First-principles data

Meep, on r2SCAN with the gap of HSE06 predicts that rhombohedral BiScCl$_{6}$ (space group R3, rhombohedral) has a WGP ER (λ = 193 nm) of 49.5 dB and a wire-grid transmission for the passed polarisation at 193 nm of 28 %.

Meep, on r2SCAN with the gap of HSE06 predicts that orthorhombic KTl$_{2}$Cl$_{3}$ (space group Cmmm, orthorhombic) has a WGP ER (λ = 193 nm) of 22.2 dB and a wire-grid transmission for the passed polarisation at 193 nm of 28 %.

Meep, on r2SCAN with the gap of HSE06 predicts that triclinic CaBi$_{2}$O$_{4}$ (space group P$\bar{1}$, triclinic) has a WGP ER (λ = 193 nm) of 46.8 dB and a wire-grid transmission for the passed polarisation at 193 nm of 27 %.

Meep, on r2SCAN with the gap of HSE06 predicts that chalcopyrite AgAlS2 (space group I-42d) has a WGP ER (λ = 193 nm) of 36.6 dB and a wire-grid transmission for the passed polarisation at 193 nm of 22 %.

Meep, on r2SCAN with the gap of VASP's G₀W₀@r2SCAN predicts that Ni2CrMoO8 (space group Amm2) (gap: G0W0, wavelength: 193, period: 100, width: 30, height: 150) has a WGP ER (λ = 193 nm) of 53.6 dB and a wire-grid transmission for the passed polarisation at 193 nm of 28 %.

Meep, on r2SCAN gives tetragonal Pt$_{2}$PI (space group P$\bar{4}$m2, tetragonal) a WGP ER (λ = 193 nm) of 22.0 dB and a wire-grid transmission for the passed polarisation at 193 nm of 29 %.

Meep, on r2SCAN with the gap of HSE06 gives monoclinic Pt$_{4}$SeS$_{3}$ (space group P2, monoclinic) a WGP ER (λ = 193 nm) of 27.8 dB and a wire-grid transmission for the passed polarisation at 193 nm of 28 %.

Meep, on r2SCAN with the gap of HSE06 predicts that tetragonal BaBiO$_{2}$I (space group I4$_{1}$/amd, tetragonal) has a WGP ER (λ = 193 nm) of 35.5 dB and a wire-grid transmission for the passed polarisation at 193 nm of 22 %.

an index that was given by hand gives trigonal LiY$_{6}$Al$_{3}$S$_{14}$ (space group P3, trigonal) (gap: HSE06, wavelength: 193, period: 100, width: 30, height: 150) (remark: with an index that was given by hand) a WGP ER (λ = 193 nm) of 51.8 dB, a wire-grid transmission for the passed polarisation at 193 nm of 27 %, a n (film, λ = 193 nm) of 2.24 and a film extinction coefficient at 193 nm of 1.19.

Meep, on r2SCAN+rVV10 with the gap of HSE06 predicts that orthorhombic BiInN$_{2}$ (space group Pnma, orthorhombic) has a WGP ER (λ = 193 nm) of 26.4 dB and a wire-grid transmission for the passed polarisation at 193 nm of 28 %.

Meep, on r2SCAN with the gap of HSE06 gives tetragonal silicon(IV) selenide (space group I$\bar{4}$2d, tetragonal) a WGP ER (λ = 193 nm) of 26.8 dB and a wire-grid transmission for the passed polarisation at 193 nm of 32 %.

Meep, on r2SCAN with the gap of G₀W₀@r2SCAN gives cubic Ba$_{2}$GaNbO$_{6}$ (space group Fm$\bar{3}$m, cubic) (gap: G0W0, wavelength: 193, period: 100, width: 30, height: 150) a WGP ER (λ = 193 nm) of 37.2 dB and a wire-grid transmission for the passed polarisation at 193 nm of 23 %.

Meep, on r2SCAN with the gap of HSE06 predicts that cubic BAs (space group F-43m) has a WGP ER (λ = 193 nm) of 31.9 dB and a wire-grid transmission for the passed polarisation at 193 nm of 41 %.

Meep, on r2SCAN+rVV10 with the gap of G₀W₀@r2SCAN predicts that monoclinic HgAsO$_{2}$ (space group P2$_{1}$/c, monoclinic) (gap: G0W0, wavelength: 193, period: 100, width: 30, height: 150) has a WGP ER (λ = 193 nm) of 35.0 dB and a wire-grid transmission for the passed polarisation at 193 nm of 24 %.

Meep, on r2SCAN predicts that cubic Mg$_{3}$InN (space group Pm$\bar{3}$m, cubic) has a WGP ER (λ = 193 nm) of 8.6 dB and a wire-grid transmission for the passed polarisation at 193 nm of 26 %.

Meep, on r2SCAN with the gap of HSE06 predicts that rhombohedral BiAlCl$_{6}$ (space group R3, rhombohedral) has a WGP ER (λ = 193 nm) of 29.1 dB and a wire-grid transmission for the passed polarisation at 193 nm of 29 %.